First-principles data

Q: What does r²SCAN+rVV10 give for a gain peak (mostly the symmetric C-H stretch of CH3 bonded to N) in the infrared difference spectrum (after less before, reacting groups only, field normal to the surface, 20 cm-1 line width) of the step SiMe3(NMe2) → SiMe3* + NMe2* on bare α-quartz SiO2(0001), closed by siloxane bridges (1.4 nm² cell) (remark: such values missed their lab check in r2SCAN+rVV10; the product may have lower forms)?
A: The harmonic wavenumber is 2981 cm⁻¹.